DFT results

CaRh2O6 (P-31m) / DFT (PBEsol) / density of states within about 0.2 eV of the Fermi level 0.820 states/eV per atom / spin polarisation near the Fermi level 38.49 % / shear modulus (Hill average) 42.36 GPa / Young's modulus (Hill average) 111.5 GPa / elastic constant C11 223.6 GPa / elastic constant C12 128.5 GPa
NbRuRhAl intermetallic (I4̄m2, No. 119) / DFT (PBEsol) / density of states within about 0.2 eV of the Fermi level 0.398 states/eV per atom / mean Fermi velocity 5.080 10⁵ m/s / shear modulus (Hill average) 89.88 GPa / Young's modulus (Hill average) 239.3 GPa / elastic constant C11 326.1 GPa / elastic constant C12 186.1 GPa
TiTa₄ intermetallic (R3̄m, No. 166) / HISS / density of states within about 0.2 eV of the Fermi level 0.987 states/eV per atom / shear modulus (Hill average) 57.55 GPa / Young's modulus (Hill average) 157.0 GPa / elastic constant C11 297.1 GPa / elastic constant C12 166.5 GPa / elastic constant C13 122.4 GPa
Sc2IrAg (P4/mmm) / HISS+SOC / density of states within about 0.2 eV of the Fermi level 0.411 states/eV per atom / mean Fermi velocity 5.832 10⁵ m/s
V₄InSiC₂ (P6̄m2, No. 187) / DFT-LDA / density of states within about 0.2 eV of the Fermi level 0.621 states/eV per atom
W₂IrCu intermetallic (Cmmm, No. 65) / DFT (PBEsol) / density of states within about 0.2 eV of the Fermi level 0.613 states/eV per atom / shear modulus (Hill average) 132.2 GPa / Young's modulus (Hill average) 346.5 GPa / Drude plasma energy (mean over directions) 6.039 eV / resistivity times mean free path, ρλ (mean over directions) 8.588 10⁻¹⁶ Ω m² / Poisson's ratio (Hill average) 0.311
Mg2Au3Sb (P-3m1), on the lattice of Mg2Ir3Sb / HSE06 hybrid DFT / density of states within about 0.2 eV of the Fermi level 0.210 states/eV per atom
ScZrGe₂As₂ (P4mm, No. 99) / r2SCAN meta-GGA / density of states within about 0.2 eV of the Fermi level 0.494 states/eV per atom
LaSc₂Ni intermetallic (P4/mmm, No. 123) / optB86b-vdW / density of states within about 0.2 eV of the Fermi level 1.190 states/eV per atom / mean Fermi velocity 2.979 10⁵ m/s
WC-type ZrSe (P-6m2) / r2SCAN meta-GGA / density of states within about 0.2 eV of the Fermi level 0.089 states/eV per atom / shear modulus (Hill average) 78.30 GPa / Young's modulus (Hill average) 194.6 GPa / elastic constant C11 187.6 GPa / elastic constant C12 79.12 GPa / elastic constant C13 91.06 GPa
CsZn4Bi3 (P4/mmm) / DFT (PBEsol) / density of states within about 0.2 eV of the Fermi level 0.130 states/eV per atom / shear modulus (Hill average) 5.07 GPa / Young's modulus (Hill average) 14.22 GPa / elastic constant C11 34.42 GPa / elastic constant C12 24.59 GPa / elastic constant C13 20.56 GPa
ZrZnAl₂ intermetallic (P4/mmm, No. 123) / DFT-LDA / density of states within about 0.2 eV of the Fermi level 0.246 states/eV per atom / mean Fermi velocity 8.275 10⁵ m/s
silver rhodium selenide AgRhSe₂ (R3m, No. 160), on the lattice of KRhSe2 / DFT (PBEsol) / density of states within about 0.2 eV of the Fermi level 0.271 states/eV per atom / mean Fermi velocity 2.157 10⁵ m/s
Ni3C (R-3c), +2% biaxial strain in the (10-10) plane / HSEsol / density of states within about 0.2 eV of the Fermi level 0.366 states/eV per atom / energy relative to the unstrained cell 5.928 meV/atom / mean in-plane stress, positive in tension 5.300 GPa
titanium vanadium carbide Ti₄V₂C₃ (P31m, No. 157) / DFT (PBEsol) / density of states within about 0.2 eV of the Fermi level 1.066 states/eV per atom
TaRuCoAl intermetallic (P4mm, No. 99) / DFT-LDA / density of states within about 0.2 eV of the Fermi level 0.584 states/eV per atom / mean Fermi velocity 3.004 10⁵ m/s
Ti₄CN₃ (P3̄m1, No. 164) / r2SCAN+SOC / density of states within about 0.2 eV of the Fermi level 0.330 states/eV per atom
Mg₃ZrPt₄ intermetallic (Im3̄m, No. 229) / MS-PBEl / density of states within about 0.2 eV of the Fermi level 0.535 states/eV per atom
tantalum tungsten niobium carbide TaWNb₂C₄ (Pmm2, No. 25) / HSE06 hybrid DFT / density of states within about 0.2 eV of the Fermi level 0.463 states/eV per atom
platinum telluride PtTe (R3̄m, No. 166), +2.4% uniaxial strain along [1-100] / vdW-DF3-opt1 / density of states within about 0.2 eV of the Fermi level 0.475 states/eV per atom / mean Fermi velocity 7.842 10⁵ m/s
body-centered cubic K, +1% biaxial strain in the (001) plane / HSE06 hybrid DFT / density of states within about 0.2 eV of the Fermi level 0.656 states/eV per atom / mean Fermi velocity 9.628 10⁵ m/s
zirconium telluride Zr₃Te (Pm3̄n, No. 223) / HSEsol / density of states within about 0.2 eV of the Fermi level 0.914 states/eV per atom
W₂IrRu intermetallic (Cmmm, No. 65) / r2SCAN meta-GGA / density of states within about 0.2 eV of the Fermi level 0.722 states/eV per atom / Drude plasma energy (mean over directions) 7.744 eV / resistivity times mean free path, ρλ (mean over directions) 6.053 10⁻¹⁶ Ω m²
silver zinc germanide Ag₄Zn₂Ge (Cmmm, No. 65) / WC / density of states within about 0.2 eV of the Fermi level 0.191 states/eV per atom